DFT results

| Formula | Space group | System | Method | Remark | Result |
|---|---|---|---|---|---|
| Cd3N | P-6m2 | - | r2SCAN | - | D(E) averaged from about 0.2 eV below to about 0.2 eV above E_F 0.512 states/eV per atom; mean Fermi speed 5.064 10⁵ m/s |
| Ge2Te5 | C2/m | - | WC | doubtful: it relaxed to a cell whose proportions differ from the given one's by over 8% | formation energy 0.0 eV atom⁻¹ |
| Ni₃Pd₂Rh₃Fe₈ | Amm2 | - | PBEsol | - | formation energy 0.0 eV atom⁻¹ |
| Pd₆CrHf | P4/mmm | - | r2SCAN | - | magnetization M 0.4 μ_B/atom |
| In₂Au₃Pd₂Ni₂ | P1̄ | ordered P1̄ structure with 57% unlike-atom pairs | r2SCAN | - | D(E) averaged from about 0.4 eV below to about 0.4 eV above E_F 0.490 states/eV per atom; energy difference ΔE with respect to the Cm ordered configuration -5.018 meV/atom |
| Hf₂CaBa₃Se₈ | P3̄m1 | - | HSE06 | - | effective mass of electrons 0.42 mₑ |
| ZnCd₂Mg₃Se₆ | P3m1 | - | HSE06 | - | calculated minimum direct band gap 2.117 eV; hole conductivity effective mass (directional harmonic mean) 0.489 mₑ |
| C₅H₄N₂O₂ | P2₁/m | under 2 GPa | HSE06+D3(BJ) | - | calculated electronic band gap 4.3 eV |